DFT-PBEsol predicts that CoTiRhSe4 (010) [Cm, monoclinic] (film 3.5 angstroms in thickness) has an ionization potential of 4.89 eV. r²SCAN+D3(BJ) gives melilite-type Be2Y2SiO7 (100) (film 7.3 angstroms in thickness) an ionization potential of 5.93 eV. HSE06+D3(BJ) gives a sheet of Ca2HgBr6 [C2/m] (2 layers) an ionization potential of 7.88 eV. r²SCAN+D3(BJ)-ATM gives Ag2GeSbS4 (110) [Pmn21, orthorhombic] (film 10.3 angstroms in thickness) an ionization potential of 5.09 eV. HSE12 predicts that a sheet of Sn2PtS5Se (remark: doubtful) has an ionization potential of 7.07 eV. DFT-HSE06 gives HgZn3S3Te (11-20) [P3m1, trigonal] (film 6.0 angstroms in thickness) an ionization potential of 6.16 eV. WC gives KBiSSe (11-20) [R3m, rhombohedral] (film 10.4 angstroms in thickness) an ionization potential of 4.48 eV. PBEsol+D3(BJ) gives cubic AlAs (110) (film 4.0 angstroms in thickness) an ionization potential of 5.70 eV. In the lab, AlAs (F-43m) shows an ionisation energy of 6 eV.